O6Sn2TiZr [R3, no. 146]
functional: r2SCAN
total magnetic moment per atom: 0.0 μ_B/atom

Cl2Hg3Te2 [I2_13, no. 199]
functional: r2SCAN+rVV10
total magnetic moment per atom: 0.0 μ_B/atom